## In3NpBr7 in Cm, monoclinic, 237Np Mössbauer parameters
r2SCAN results
Np isomer shift δ (vs. NpAl2): 4 mm/s

## Ti4Ru3Cu in Pmmm
r2SCAN results
C11: 367 GPa
C12: 138 GPa
C13: 134 GPa
C22: 321 GPa
C23: 140 GPa
C33: 326 GPa

## TiRhPdSn in I-4m2, tetragonal
r2SCAN results
reflectance trough wavelength: 660 nm
reflectivity at the dip: 49 %

## Zr3NbSb in C2/m, monoclinic
r2SCAN results
principal EFG component V_zz at the Nb site: 5.83 ×10²¹ V/m²
η of the EFG at Nb: 0.31
magnitude of e²qQ/h at the Nb site: 45.1 MHz
highest Nb NQR frequency: 7.46 MHz
principal EFG component V_zz at the Sb site: 8.44 ×10²¹ V/m²
η of the EFG at Sb: 0.05

## Rb2VOF4 in Pna2_1, orthorhombic
r²SCAN+U results
magnetic moment at the V site: 0.73 Bohr magnetons
magnetic moment at the O site: -0.11 Bohr magnetons

## V-phase Nb4Ni4Si7
HSE06 results
computed bandgap energy: 0.00 eV

## MnPd4Cu2Te in R-3m
r2SCAN results
plasma frequency ω_p: 3.80 eV
Fermi-surface rms average of v_F: 5.04 ×10⁵ m/s
ρλ: 18.2 ×10⁻¹⁶ Ω m²
smallest intraband plasma frequency: 1.77 eV
max. plasma freq.: 4.48 eV
ρλ product along the best axis: 13.3 ×10⁻¹⁶ Ω m²

## BaMgBiSb in I4/mmm, tetragonal
r²SCAN+rVV10 results
d_NN(Mg–Bi): 2.94 Å
distance between nearest antimony atoms: 3.25 Å
d_NN(Ba–Sb): 3.57 Å